outward diffusion of C at the Al-terminated Al3Ti(110) surface, 1.4 C atoms/nm², from its most stable site 2.15 to 5 Å deep to that up to 2.15 Å deep by r²SCAN+rVV10 + harmonic transition-state theory on rescaled rev-vdW-DF2 geometries and vibrations (remark: not checked against measurements; a whole plane shifted sideways, so it may depend on the slab's size) → log₁₀ k (T = 200 °C, k in s⁻¹) -7.7, log₁₀ k (T = 300 °C, k in s⁻¹) -4.0, log₁₀ k (T = 400 °C, k in s⁻¹) -1.5
inward diffusion of B at the Si-terminated C49-TiSi2(021) surface, axes a < c < b, 1.2 B atoms/nm², from its most stable site on the surface to that up to 2.37 Å deep by RPBE + harmonic transition-state theory on rescaled rev-vdW-DF2 geometries and vibrations (remark: not checked against measurements; the real surface would probably be partly covered by its own adatoms; the saddle leads to a state with a displaced host atom) → log₁₀ k (T = 200 °C, k in s⁻¹) -1.8, log₁₀ k (T = 300 °C, k in s⁻¹) 0.8, log₁₀ k (T = 400 °C, k in s⁻¹) 2.6
amorphous AlN, reaction Al-N + H2S → Al-SH + H-N of one molecule with one Al-N bond, at one 1.84 Å bond picked for a low transition state, with the attacked Al bonded to 4 N, and the leaving N to 4 Al at angles of 87°, 119° and 125° to the bond by transition-state theory on r²SCAN+rVV10 (remark: not checked against measurements; a learned potential made the glass; other bonds change too; may be several orders of magnitude too high; the search is unsure in glasses with a metal; the attacked bond doesn't fully break; no tunnelling or back reaction) → log10 of the reaction rate constant k in s⁻¹ at 25 °C, starting from the molecular precursor state beside the bond 2.5, log10 of the reaction rate per bond in s⁻¹ at 25 °C, in equilibrium with the gas at 1 bar -30.1
inward diffusion of H at the stepped Ir(211) surface, the most weakly bound atom of an adsorbed layer of 15.1 H atoms/nm² (11 per cell), with the others left on the surface, from its most stable site on the surface to that up to 2.15 Å deep, no tunneling by r²SCAN+rVV10 + harmonic transition-state theory on rescaled rev-vdW-DF2 geometries and vibrations (remark: not checked against measurements; a lower route may have been missed) → log₁₀ k (T = 200 °C, k in s⁻¹) -2.2, log₁₀ k (T = 300 °C, k in s⁻¹) 0.5, log₁₀ k (T = 400 °C, k in s⁻¹) 2.4
outward hopping of H atoms at the NiSi(010) surface with Ni/Si termination, axes b < a < c, the most weakly bound atom of an adsorbed layer of 10.4 H atoms/nm² (6 per cell), with the others left on the surface, from its most stable site up to 2.15 Å deep to that on the surface, no tunneling by RPBE + harmonic transition-state theory on rescaled rev-vdW-DF2 geometries and vibrations (remark: not checked against measurements) → log₁₀ k (T = 200 °C, k in s⁻¹) 10.6, log₁₀ k (T = 300 °C, k in s⁻¹) 11.0, log₁₀ k (T = 400 °C, k in s⁻¹) 11.3
inward diffusion of H at the N-terminated ε-TaN(10-11) surface, 1.2 H atoms/nm², from its most stable site on the surface to that up to 2.15 Å deep, no tunneling by r²SCAN+rVV10 + harmonic transition-state theory on rescaled rev-vdW-DF2 geometries and vibrations (remark: not checked against measurements) → log₁₀ k (T = 200 °C, k in s⁻¹) -2.2, log₁₀ k (T = 300 °C, k in s⁻¹) 0.5, log₁₀ k (T = 400 °C, k in s⁻¹) 2.3
P diffusion into the Al/Sc-terminated Al3Sc(111) surface, 1.1 P atoms/nm², from its most stable site on the surface to that up to 2.15 Å deep by BEEF-vdW + harmonic transition-state theory on rescaled rev-vdW-DF2 geometries and vibrations (remark: not checked against measurements; the saddle leads to a state with a displaced host atom) → log₁₀ k (T = 200 °C, k in s⁻¹) -6.4, log₁₀ k (T = 300 °C, k in s⁻¹) -3.0, log₁₀ k (T = 400 °C, k in s⁻¹) -0.7
amorphous Hf2Si2O5N2 network, reaction Si-O + HBr → Si-Br + H-O of one molecule with one Si-O bond, at one 1.6 Å bond picked for a low transition state and for a low product, with the attacked Si bonded to 3 O and 1 N, and the leaving O to 1 Si and 1 Hf at an angle of 137° to the bond by transition-state theory on r²SCAN+rVV10 (remark: not checked against measurements; a learned potential made the glass; other bonds change too; may be several orders of magnitude too high; the search is unsure in glasses with a metal; the highest of 2 saddles; includes the molecule's move from another atom, where it may react more easily; rough, as the saddle's unstable mode wasn't resolved; the attacked bond doesn't fully break; no tunnelling or back reaction) → log10 of the reaction rate constant k in s⁻¹ at 25 °C, starting from the molecular precursor state beside the bond 4.6
inward S transport at the spin-polarized, ferromagnetic Ni(100) surface, 1.8 S atoms/nm², from its most stable site on the surface to that 2.15 to 4.3 Å deep by RPBE + harmonic transition-state theory on rescaled rev-vdW-DF2 geometries and vibrations (remark: not checked against measurements; rough, as the saddle is mainly a motion of other atoms; the saddle leads to a state with a displaced host atom) → log₁₀ k (T = 200 °C, k in s⁻¹) -30.0, log₁₀ k (T = 300 °C, k in s⁻¹) -22.5, log₁₀ k (T = 400 °C, k in s⁻¹) -17.3
amorphous ZnSnO3 network, reaction Sn-O + HF → Sn-F + H-O of one molecule with one Sn-O bond, at one 2.05 Å bond picked for a low transition state, with the attacked Sn bonded to 6 O, and the leaving O to 3 Sn at angles of 109° and 144° to the bond by transition-state theory on r²SCAN+rVV10 (remark: not checked against measurements; a learned potential made the glass; may be several orders of magnitude too high; the search is unsure in glasses with a metal; rough, as the saddle's unstable mode wasn't resolved; the attacked bond doesn't fully break; no tunnelling or back reaction) → log10 of the reaction rate constant k in s⁻¹ at 25 °C, starting from the molecular precursor state beside the bond 9.1
outward nitrogen transport at the (111)-oriented molybdenum surface, the most weakly bound atom of an adsorbed layer of 9.7 N atoms/nm² (5 per cell), with the others left on the surface, from its most stable site 2.15 to 4.3 Å deep to that up to 2.15 Å deep by r²SCAN+rVV10 + harmonic transition-state theory on rescaled rev-vdW-DF2 geometries and vibrations (remark: not checked against measurements; the layer reconstructs the surface, and other reconstructions may be lower; a whole plane shifted sideways, so it may depend on the slab's size; the saddle leads to a state with another adatom moved) → log₁₀ k (T = 200 °C, k in s⁻¹) 2.3, log₁₀ k (T = 300 °C, k in s⁻¹) 4.2, log₁₀ k (T = 400 °C, k in s⁻¹) 5.5
fluorine-doped silicate glass (SiOF) with 7 at% F (Si36F8O68 supercell), reaction Si-O + HBr → Si-Br + H-O of one molecule with one Si-O bond, at one 1.62 Å bond picked for a low transition state, with the attacked Si bonded to 1 F and 3 O, and the leaving O to 2 Si at an angle of 122° to the bond by transition-state theory on r²SCAN+rVV10 (remark: not checked against measurements; the glass is a bond-switching model; may be several orders of magnitude too high; rough, as the saddle's unstable mode wasn't resolved; the attacked bond doesn't fully break; no tunnelling or back reaction) → log10 of the reaction rate constant k in s⁻¹ at 25 °C, starting from the molecular precursor state beside the bond -3.9, log10 of the reaction rate per bond in s⁻¹ at 25 °C, in equilibrium with the gas at 1 bar -12.2
inward transport of atomic boron at the ScSi (010) facet terminated by scandium, axes c < a < b, 1.7 B atoms/nm², from its most stable site on the surface to that up to 2.15 Å deep by rev-vdW-DF2 + harmonic transition-state theory (remark: not checked against measurements) → log₁₀ k (T = 200 °C, k in s⁻¹) 6.5, log₁₀ k (T = 300 °C, k in s⁻¹) 7.5, log₁₀ k (T = 400 °C, k in s⁻¹) 8.2
H diffusion into the Ru(10-10) surface, the most weakly bound atom of an adsorbed layer of 10.1 H atoms/nm² (7 per cell), with the others left on the surface, from its most stable site up to 2.15 Å deep to that 2.15 to 4.3 Å deep, no tunneling by rev-vdW-DF2 + harmonic transition-state theory (remark: not checked against measurements; the saddle leads to a state with another adatom moved) → log₁₀ k (T = 200 °C, k in s⁻¹) 5.4, log₁₀ k (T = 300 °C, k in s⁻¹) 6.7, log₁₀ k (T = 400 °C, k in s⁻¹) 7.7
inward diffusion of N at the Al/Rh-terminated RhAl(110) surface, 1.3 N atoms/nm², from its most stable site on the surface to that up to 2.15 Å deep by r²SCAN+rVV10 + harmonic transition-state theory on rescaled rev-vdW-DF2 geometries and vibrations (remark: not checked against measurements) → log₁₀ k (T = 200 °C, k in s⁻¹) -9.4, log₁₀ k (T = 300 °C, k in s⁻¹) -5.5, log₁₀ k (T = 400 °C, k in s⁻¹) -2.8
F diffusion in Rh toward the stepped (211) surface, 1.4 F atoms/nm², from its most stable site up to 2.15 Å deep to that on the surface by BEEF-vdW + harmonic transition-state theory on rescaled rev-vdW-DF2 geometries and vibrations (remark: not checked against measurements; a host atom moved far off its site; the saddle leads to a state with a displaced host atom; almost no barrier, so only a formal rate) → log₁₀ k (T = 200 °C, k in s⁻¹) 12.8, log₁₀ k (T = 300 °C, k in s⁻¹) 12.7, log₁₀ k (T = 400 °C, k in s⁻¹) 12.7
ordinary-density a-SiO2 constructed with a bond-switching algorithm, reaction Si-O + HCl → Si-Cl + H-O of one molecule with one Si-O bond, at one 1.62 Å bond picked for a low transition state, with the attacked Si bonded to 4 O, and the leaving O to 2 Si at an angle of 122° to the bond by transition-state theory on r²SCAN+rVV10 (remark: not checked against measurements; the glass is a bond-switching model; may be several orders of magnitude too high; the attacked bond doesn't fully break; no tunnelling or back reaction) → log10 of the reaction rate constant k in s⁻¹ at 25 °C, starting from the molecular precursor state beside the bond 3.1, log10 of the reaction rate per bond in s⁻¹ at 25 °C, in equilibrium with the gas at 1 bar -2.7
outward diffusion of H at the Pd(111) surface, the most weakly bound atom of an adsorbed layer of 10.1 H atoms/nm² (6 per cell), with the others left on the surface, from its most stable site up to 2.15 Å deep to that on the surface, no tunneling by rev-vdW-DF2 + harmonic transition-state theory (remark: not checked against measurements) → log₁₀ k (T = 200 °C, k in s⁻¹) 11.4, log₁₀ k (T = 300 °C, k in s⁻¹) 11.6, log₁₀ k (T = 400 °C, k in s⁻¹) 11.8
N diffusion into the Pt(111) surface, the most weakly bound atom of an adsorbed layer of 10.6 N atoms/nm² (5 per cell), with the others left on the surface, from its most stable site up to 2.15 Å deep to that 2.15 to 4.3 Å deep by r²SCAN+rVV10 + harmonic transition-state theory on rescaled rev-vdW-DF2 geometries and vibrations (remark: not checked against measurements) → log₁₀ k (T = 200 °C, k in s⁻¹) 0.4, log₁₀ k (T = 300 °C, k in s⁻¹) 2.6, log₁₀ k (T = 400 °C, k in s⁻¹) 4.2
amorphous TiSi2O6 network, reaction Ti-O + NH3 → Ti-NH2 + H-O of one molecule with one Ti-O bond, at one 1.79 Å bond picked as typical, with the attacked Ti bonded to 5 O, and the leaving O to 2 Ti at an angle of 120° to the bond by transition-state theory on r²SCAN+rVV10 (remark: not checked against measurements; a learned potential made the glass; other bonds change too; may be several orders of magnitude too high; the search is unsure in glasses with a metal; the attacked bond doesn't fully break; a higher saddle may lie on the way; no tunnelling or back reaction) → log10 of the reaction rate constant k in s⁻¹ at 25 °C, starting from the molecular precursor state beside the bond -13.6, log10 of the reaction rate per bond in s⁻¹ at 25 °C, in equilibrium with the gas at 1 bar -13.6
outward hopping of F at the Si termination of NiSi2(111), the most weakly bound atom of an adsorbed layer of 5.9 F atoms/nm² (3 per cell), with the others left on the surface, from its most stable site 2.58 to 5.16 Å deep to that up to 2.58 Å deep by BEEF-vdW + harmonic transition-state theory on rescaled rev-vdW-DF2 geometries and vibrations (remark: not checked against measurements; a whole plane shifted sideways, so it may depend on the slab's size) → log₁₀ k (T = 200 °C, k in s⁻¹) 4.6, log₁₀ k (T = 300 °C, k in s⁻¹) 6.0, log₁₀ k (T = 400 °C, k in s⁻¹) 6.9
F diffusion into the Ti(0001) surface, 1.9 F atoms/nm², from its most stable site on the surface to that up to 2.15 Å deep by r²SCAN+rVV10 + harmonic transition-state theory on rescaled rev-vdW-DF2 geometries and vibrations (remark: not checked against measurements; magnetic, but relaxed without spin) → log₁₀ k (T = 200 °C, k in s⁻¹) -16.9, log₁₀ k (T = 300 °C, k in s⁻¹) -11.7, log₁₀ k (T = 400 °C, k in s⁻¹) -8.1
inward diffusion of O at the Al-terminated γ-TiAl(110) surface, indices of the four-atom cell, the most weakly bound atom of an adsorbed layer of 10.2 O atoms/nm² (7 per cell), with the others left on the surface, from its most stable site on the surface to that up to 2.15 Å deep by r²SCAN+rVV10 + harmonic transition-state theory on rescaled rev-vdW-DF2 geometries and vibrations (remark: not checked against measurements; the slab may have a lower magnetic state; the saddle leads to a state with another adatom moved) → log₁₀ k (T = 200 °C, k in s⁻¹) 2.1, log₁₀ k (T = 300 °C, k in s⁻¹) 4.0, log₁₀ k (T = 400 °C, k in s⁻¹) 5.4
inward diffusion of F at the Nb(110) surface, 1.6 F atoms/nm², from its most stable site up to 2.15 Å deep to that 2.15 to 4.3 Å deep by r²SCAN+rVV10 + harmonic transition-state theory on rescaled rev-vdW-DF2 geometries and vibrations (remark: not checked against measurements; a lower minimum on the outer side makes the barrier from there higher; almost no barrier, so only a formal rate) → log₁₀ k (T = 200 °C, k in s⁻¹) 12.6, log₁₀ k (T = 300 °C, k in s⁻¹) 12.6, log₁₀ k (T = 400 °C, k in s⁻¹) 12.6